| Compound | Theory | Remark | Result |
|---|---|---|---|
| the reaction CH3CH* → CH3* + CH* on Ru(10-15) | harmonic transition-state theory on rev-vdW-DF2 | this method missed its lab check on barriers | log10(k_f/s⁻¹) at 200 °C 4.0; log10(k_f/s⁻¹) at 300 °C 5.5; log10(k_f/s⁻¹) at 400 °C 6.6; 300 °C reverse rate constant per site at unit coverages, log10(k/s⁻¹) -0.9 |
| Al(CH3)3I* + MoO2I* → Al(CH3)2I* + MoO2(CH3)I* on Mo(110) | harmonic transition-state theory on rev-vdW-DF2 | this method missed its lab check on barriers; an adsorbate has partly split; a pose with a barely broken bond is lower; a bond is so stretched that an adsorbate may be little more than its pieces; close to its periodic image, so may depend on the cell's size; the path may rise further; the barrier may be far too high, as the path may not begin at the reactant's lowest pose; only an estimate, as no saddle converged; a reactant or product has no intact minimum | log₁₀(k_1/s⁻¹), forward step, per site with θ = 1 for each adsorbed reactant, T = 200 °C 8.5; log₁₀(k_1/s⁻¹), forward step, per site with θ = 1 for each adsorbed reactant, T = 300 °C 9.1; log₁₀(k_1/s⁻¹), forward step, per site with θ = 1 for each adsorbed reactant, T = 400 °C 9.4 |